Simulation summary

1. HgBe4Te2Se2 (P3m1): DFT (r2SCAN) magnetic moment 0.00 μB per atom